DFT results

Au₈TiZr (#83)
functional: DFT-PBEsol
ΔEf: -0.4 eV/atom

TaTiC2 (Pmmn)
functional: DFT-HSE06
D(E) averaged from about 0.2 eV below to about 0.2 eV above EF: 0.235 states/eV per atom

La₂PtS (#166), using the La₂PtSe cell parameters
functional: DFT-HSE06
calculated Eg: 0.0 eV

BaGeSrTe₅ (#1)
functional: DFT-HSE06
calculated Eg: 0.0 eV

Ca2GaGe (Amm2)
functional: DFT-PBEsol
D(E) averaged from about 0.2 eV below to about 0.2 eV above EF: 0.314 states/eV per atom
average electron speed at the Fermi level: 4.237 10⁵ m/s
VRH shear modulus G: 34.91 GPa
Young's modulus (Voigt–Reuss–Hill average): 83.81 GPa
orientationally averaged unscreened plasma frequency: 2.520 eV
orientation-averaged ρλ product: 37.15 10⁻¹⁶ Ω m²

BSiTa₂ (#194)
functional: SCAN
ΔEf: -0.5 eV/atom

Al₂In₃P₄Sb (#160)
functional: DFT-r2SCAN
mass density: 4.242 g/cc
average nearest-neighbor distance ⟨dNN⟩: 2.481 Å
lattice parameter a: 4.133 Å
lattice constant c: 51.14 Å
average distance from the Al site to its 4 nearest neighbors: 2.454 Å

CsKZn2P2 (P-3m1)
functional: vdW-DF
calculated Eg: 0.8 eV